We ran r2SCAN+rVV10 on monolayer MoS2, after replacing 2.9 S per nm² by Cl (1.40 nm² cell) (remark: from a provisional projection) and found that its mean ICOHP of the intact back bonds to S before the modification (surface Mo bonded to 1 Cl of the added atoms) is -3.46 eV and its mean ICOHP of the intact back bonds to S after the modification (surface Mo bonded to 1 Cl of the added atoms) is -3.43 eV. When a single ruthenium adatom on the chlorine-terminated (111) surface of silicon (one chlorine atom per top-layer atom) is calculated with PBEsol (remark: the same calculation in r2SCAN+rVV10 missed its lab check on barriers; the adatom is metastable, as it's lower once it enters or rearranges the surface; it may sink or react before it hops; it lies within the top layers, so is no ordinary adatom), the hopping diffusion barrier in the easiest direction is 1.206 eV. When a free-standing (001) film of 6 cation layers cut from monoclinic (P21/c) HfO2 (with 2 HF taken up on each face per 26 Å² cell) is calculated with r2SCAN+rVV10 (remark: not checked against measurements; sensitive to the arrangement of H; the k-mesh can miss a band edge), the electron affinity (from the bulk band edge, face with the higher vacuum level) is 3.37 eV and the electron affinity (from the bulk band edge, face with the lower vacuum level) is 2.79 eV. When the aqueous oxidation of the Si-H bond of Si(BH3⁻)(SiH3)(OH)-H (a cluster model of silicon with boron) by H2O2 (one-step oxidation, [etchant] = 1 M, 3 extra explicit H2O) is calculated with LC-ωPBE-D3(BJ)/SMD//B3LYP-D4 (remark: this method missed its lab check; the change with temperature is unreliable; B3LYP-D4 and ωB97M-V disagree, so the saddle may be misplaced), the log10 of the Eyring rate per bond in s⁻¹ (80 °C, 1 mol/L of etchant) is -13.1. When an interstitial O2 molecule in amorphous InGaZnO4 of low density (5.24 g/cm³) is calculated with HSE06 (relaxed in HSE06) (remark: a learned potential made the glass; not checked against measurements, and a related check on crystals missed), the standard deviation over sites beside voids of the transition level (0/-2) is 0.18 eV. We ran PBEsol + Landauer transport on the Σ21 (4-21)[11-2] symmetric tilt grain boundary in fcc Ir (remark: the same calculation in r2SCAN missed its lab check) and found that its specific resistance is 0.580 fΩ m², its mean electron reflection probability is 54.3 % and its Landauer conductance per area is 0.9355 ×10¹⁵ S/m². We ran HSE06 on an As–Al defect pair (As(Si)–Al(Si)) in alpha-quartz SiO₂ (P3₂21) (charge +1, spin 1/2, about C1 symmetry, nucleus: Al with 4 O at 1.68 to 1.81 Å, part of the defect, 1.81 Å from the atom with the most spin) (remark: HSE06, which gave the structure, may spread the hole too far; the sign means little, as η is near 1) and found that its quadrupole coupling eQVzz/h of ²⁷Al is -11.4 MHz and its field-gradient asymmetry η is 0.98. When the reaction WO2F2* → WO2F* + F* on W(110) is calculated with optB88-vdW//rev-vdW-DF2 (remark: this method puts whole depositions too far uphill), the reaction energy (each species adsorbed separately) is -0.15 eV. When MoF6 adsorbed on a full inhibitor layer of acetic acid (bound by AcOH + NH2* → C2H3O2* + NH3; 4.3 per nm²), less one molecule per cell, on amorphous Si3N4 with 4.3 NH2 and 4.3 NH per nm² (1.16 nm² cell) is calculated with rev-vdW-DF2//r2SCAN+rVV10 (remark: not checked against measurements; one patch of a glass that a learned potential made; the slab has a lower form), the molecular adsorption energy (negative if bound) is -0.53 eV. When the [Fe(C₂H₆O₂)(H₂O)₄]3+ cation in aqueous media (octahedral, sextet, ligand bound by 2 alcohol OH, protonated at coordinated alcohol O ×2; ligand, in any protonation state: ethylene glycol) is calculated with B3LYP-D4/C-PCM with no outer waters, the shortest bond length from Fe to the ligand's alcohol OH is 2.035 Å, the longest bond length from Fe to the ligand's alcohol OH is 2.073 Å, the shortest bond length from Fe to water is 2.013 Å and the longest bond length from Fe to water is 2.048 Å. When an O atom (bonded to 1 In and 3 Zn; 2.73 Å from the defect) (the higher in coupling of 2 such) at an O vacancy holding two H (charge 0; as two H on metals; the missing O was bonded to 2 In and 2 Zn; nearest metals Zn at 1.9 Å, Zn at 2.3 Å, In at 2.4 Å, In at 2.6 Å and Zn at 2.7 Å) in amorphous In-Zn oxide (In:Zn = 1:3) is calculated with LAK on r2SCAN geometries (remark: such values missed their lab check; a learned potential made the glass; includes a lasting rearrangement of the glass), the quadrupole coupling C_Q of ¹⁷O is 1.14 MHz. When a Si dangling bond with three Si back-bonds in the near-interface region of Si(001) covered by HfSiO₄ (0.6 Å into the Si from interface 1, the upper (001) face of Si against HfSiO4, total charge 0, reaction: Si• + HF → Si-F + H) is calculated with r2SCAN+rVV10 + transition-state theory with a kT/h prefactor (remark: one path at one site in one model; the released atom ends up bonded, not free; more than one step, with one saddle converged; not checked against measurements), the log10 of the zero-point-corrected forward rate per second (at 125 °C) is -1.0, the log10 of the zero-point-corrected forward rate per second (at 400 °C) is 4.9, the log10 of the zero-point-corrected reverse rate per second (at 125 °C) is 6.2 and the log10 of the zero-point-corrected reverse rate per second (at 400 °C) is 9.2. We ran transition-state theory on RPBE//r2SCAN+rVV10 on the reaction Cl* + H* → HCl(g) (recombinative desorption) at the two atoms of one dimer (Si-Cl and Si-H) on otherwise hydrogen-terminated silicon (001)-(2×1) with one antimony atom in the nearest equivalent top site not bonded to the reaction site (Sb not H-terminated, 2.36 nm² slab cell) (remark: r2SCAN+rVV10 missed its lab check on barriers; the products lie above the transition state; the saddle may be that of another motion) and found that its log10 of the rate constant of crossing the barrier in s⁻¹ (400 °C) is -4.2, its log10 of the rate constant of crossing the barrier in s⁻¹ (600 °C) is 0.2, its log10 of the rate constant of crossing the barrier in s⁻¹ (800 °C) is 3.0 and its log10 of the rate constant of crossing the barrier in s⁻¹ (1000 °C) is 4.8. When the gas-phase dissociation iBu → CH3CH(CH)CH3 + H (parent molecule: isobutyl radical) is calculated with CCSD(T)//ωB97X-D3(BJ) (remark: not checked against measurements), the bond dissociation energy at 0 K is 4.59 eV. We ran LAK on r2SCAN geometries on an O atom (bonded to 2 In and 1 Ga; 3.16 Å from the defect) at an O vacancy holding one H (charge -1; as H on metal; the missing O was bonded to 3 In; nearest metals Ga at 1.6 Å, In at 2.1 Å, In at 2.1 Å, In at 2.2 Å and In at 3.9 Å) in amorphous In-Ga-Zn oxide (In:Ga:Zn = 10:1:1) (remark: such values missed their lab check; a learned potential made the glass; it may ionize in a larger cell; metals trap two of the electrons, and in HSE06 such forms are almost never as stable as charge +1) and found that its quadrupole coupling C_Q of ¹⁷O is 6.00 MHz. When bis(cyclopentadienyl)ruthenium adsorbed on a full inhibitor layer of butanethiol (bound by BuSH → C4H9S* + ½ H2; 6.1 per nm²) on clean copper (111) surface (surface cell area 1.48 nm², p = 10 Pa) is calculated with transition-state theory on rev-vdW-DF2//r2SCAN+rVV10 (remark: not checked against measurements; with estimated vibrations), the log10 of the equilibrium fractional coverage by the intact molecule, ignoring reactions (250 °C) is -9.8. When SiH₄ on Ge(100)-(2×1) bearing a SH–H pair on every dimer in the same-side (non-alternating) arrangement along the row (intact molecule, surface coverage 0.78 nm^-2) is calculated with RPBE-D3//r2SCAN+rVV10 (remark: not checked against measurements), the adsorption energy (negative if bound) is -0.17 eV. When the Cr(O)H₂ + O channel of gas-phase CrO₂H₂ dissociation is calculated with r2SCAN-D4//ωB97X-D3(BJ) (remark: not checked against measurements; the double hybrid and the other functionals disagree), the bond dissociation energy at 0 K is 5.46 eV. We ran r²SCAN on B in an interstitial site at the commensurate NiAl(110)/low-quartz SiO₂(0001) interface with O termination on the SiO₂ side (solute at its lowest-energy site, one per 1.74 nm², with SiO₂ strained 2.9% and 0.8% to fit a 15:8 surface-cell match at 30° rotation) (remark: an idealized interface, with no sites tried inside the SiO2; the partner has distorted) and found that its shortest B-O distance from the solute is 1.33 Å, its Bader charge of the B solute is 0.68 e and its Voronoi volume of the B solute is 10.8 Å³. We ran PBE0-D3(BJ)//ωB97X-D3(BJ) on the gas-phase DI channel e⁻ + SiHClBrI → 2e⁻ + SiHClBr⁺ + I (remark: not checked against measurements) and found that its thermochemical threshold energy at 0 K is 10.87 eV. When gaseous VPh4 is calculated with PBE0-D3(BJ), the dipole moment is 0.00 D, the HOMO energy is -6.46 eV, the calculated HOMO-LUMO gap is 3.72 eV, the zero-point energy is 946.8 kJ/mol, the standard entropy at 298 K is 671 J/(mol K) and the harmonic wavenumber of the strongest infrared band is 1102 cm-1. We ran HSE06 on interstitial N in C (Fd-3m) and found that its distance from the N atom to its nearest neighbour, C (charge +1) is 1.25 Å, its distance from the N atom to its nearest neighbour, C (charge 0) is 1.27 Å and its distance from the N atom to its nearest neighbour, C (charge -1) is 1.27 Å. We ran transition-state theory with Eckart tunneling on PBE0-D3(BJ)//ωB97X-D3(BJ) on the gas-phase protolysis WH2Cp2 + HCOOH → WH(HCOO)Cp2 + H2 (remark: the same calculation in ωB97M-V missed its lab check on rates) and found that its log10 of the rate constant in cm³ molecule⁻¹ s⁻¹ (100 °C, high-pressure limit) is -35.3, its log10 of the rate constant in cm³ molecule⁻¹ s⁻¹ (200 °C, high-pressure limit) is -30.8, its log10 of the rate constant in cm³ molecule⁻¹ s⁻¹ (300 °C, high-pressure limit) is -27.8 and its log10 of the rate constant in cm³ molecule⁻¹ s⁻¹ (400 °C, high-pressure limit) is -25.6. When the intrinsic stacking fault on (111) in GaAs (F-43m) (under 2% tensile biaxial strain in the plane) is calculated with PBEsol on r2SCAN geometries (remark: not checked against measurements), the fault energy is 62.6 mJ/m².